DFT results

## rhombohedral Al2Ge3Se2 (space group R-3m)
HSE06 results
calculated least direct gap: 1.11 eV

## (011) monoclinic Ru2Ir2Si3P surface (space group P2_1/c)
r²SCAN results
surface energy: 1.9 J/m²

## rhombohedral MgGa2Si(BO3)4 (space group R-3)
HSE06 results
calculated band gap: 5.9 eV

## LiBaYTe3 (space group Cmcm)
r²SCAN results
calculated least direct gap: 1.50 eV